Computed values

Q: What does MS2 give for a two-dimensional structure of carbon (C) (remark: doubtful)?
A: The workfunction is 3.99 eV.

Q: What does PBEsol give for a two-dimensional structure of ordered NbSe$_{1.5}$S$_{0.5}$ (biaxial in-plane strain ε = +0.75%)?
A: The workfunction is 5.72 eV.

Q: What does r²SCAN+rVV10 give for a two-dimensional structure of ReWTe$_{4}$?
A: The workfunction is 4.35 eV.

Task: estimate the PBE result for a two-dimensional crystal of Mo3ReS8.
Answer: workfunction 4.25 eV

Q: What does PBEsol give for a two-dimensional structure of TiMoTe$_{4}$ (lattice fixed to that of WMoTe$_{4}$)?
A: The workfunction is 4.61 eV.

Q: What does HSEsol give for a two-dimensional structure of ordered W$_{0.5}$Mo$_{0.5}$Se$_{3}$ (remark: doubtful: this k-mesh is coarse for a metal)?
A: The workfunction is 5.23 eV.

Task: estimate the vdW-DF result for a two-dimensional structure of NbWSe$_{4}$ (biaxial in-plane strain ε = +0.5%).
Answer: workfunction 5.50 eV

Task: estimate the LDA result for a two-dimensional structure of iron(II) iodide (FeI$_{2}$).
Answer: workfunction 5.19 eV

Task: estimate the r2SCAN result for a two-dimensional structure of TaRe$_{2}$S$_{5}$Se (uniaxial strain of +2.4% in the sheet plane, transverse to the shortest primitive vector) (remark: doubtful).
Answer: workfunction 4.88 eV

Task: estimate the WC result for a two-dimensional structure of MoReS$_{4}$ (biaxial in-plane strain ε = +0.8%).
Answer: workfunction 4.51 eV

Task: estimate the LDA result for a sheet of HfVS4.
Answer: workfunction 5.94 eV

Q: What does PBEsol give for a two-dimensional structure of MnFeF$_{4}$?
A: The workfunction is 4.77 eV.

Task: estimate the PBEsol result for a two-dimensional structure of SnSeTe (remark: doubtful).
Answer: workfunction 5.08 eV

Task: estimate the PBE result for a sheet of GeSc2Se2Te2 (remark: doubtful).
Answer: workfunction 4.83 eV

Task: estimate the PBE result for a two-dimensional structure of ordered Sn$_{0.5}$Ge$_{0.5}$Te$_{2}$.
Answer: workfunction 5.05 eV

Q: What does PBEsol give for a two-dimensional structure of MoReS$_{2}$Se$_{2}$ (remark: doubtful)?
A: The workfunction is 4.68 eV.

Q: What does PBE give for a two-dimensional structure of WReO$_{6}$ (biaxial in-plane strain ε = +1.2%) (remark: doubtful)?
A: The workfunction is 5.73 eV.

Q: What does optB88-vdW give for a two-dimensional structure of GeSc$_{2}$Te$_{4}$ (remark: doubtful)?
A: The workfunction is 5.04 eV.

Q: What does PBEsol give for a sheet of VWS2Se2 (+1% uniaxial strain in its plane, at right angles to a shortest lattice vector) (remark: doubtful)?
A: The workfunction is 5.77 eV.

Task: estimate the PBE result for a two-dimensional structure of InF$_{2}$.
Answer: workfunction 4.76 eV

Task: estimate the PBEsol result for a two-dimensional structure of zirconium pentatelluride (ZrTe$_{5}$) (biaxial in-plane strain ε = +0.75%).
Answer: workfunction 4.51 eV

Task: estimate the rev-vdW-DF2 result for a two-dimensional structure of WAsBr (biaxial in-plane strain ε = -0.5%).
Answer: workfunction 4.51 eV

Task: estimate the PBE result for a sheet of W4Te3S5 (remark: doubtful).
Answer: workfunction 5.08 eV

Task: estimate the LDA result for a two-dimensional structure of Ta$_{4}$MoS$_{10}$.
Answer: workfunction 6.18 eV

Q: What does PBE give for a two-dimensional structure of VPt$_{2}$S$_{6}$ (lattice fixed to that of VPt$_{2}$Se$_{6}$)?
A: The workfunction is 5.97 eV.

Task: estimate the LDA result for a two-dimensional structure of ordered NbTe$_{1.5}$Se$_{0.5}$ (remark: doubtful).
Answer: workfunction 5.00 eV

Task: estimate the PBEsol result for a two-dimensional structure of NbMoTe$_{4}$.
Answer: workfunction 5.04 eV

Task: estimate the r2SCAN result for a two-dimensional structure of molybdenum ditelluride (MoTe$_{2}$) (+6% uniaxial strain along the shortest lattice vector) (remark: doubtful).
Answer: workfunction 4.98 eV

Task: estimate the r2SCAN result for a sheet of Ta3NbSe8.
Answer: workfunction 4.95 eV

Task: estimate the r2SCAN result for a two-dimensional structure of niobium ditelluride (NbTe$_{2}$).
Answer: workfunction 5.17 eV

Q: What does revPBE give for a two-dimensional structure of NbSnSSe$_{3}$ (lattice fixed to that of VSnSSe$_{3}$)?
A: The workfunction is 5.12 eV.

Q: What does r2SCAN give for a sheet of HfMoTe4 (+1.6% biaxial strain in its plane) (remark: doubtful: the cells may differ in a second way, such as a distortion that only some of them made, so their differences needn't come from the stated change)?
A: The workfunction is 5.42 eV.